Calculated properties

[SOGGA] VW3Co4Ge4 in Pm (remark: doubtful: it includes the strain energy of another functional's geometry): ΔE_mix vs. Pnma VCoGe and Pnma WCoGe = -6.350 meV/atom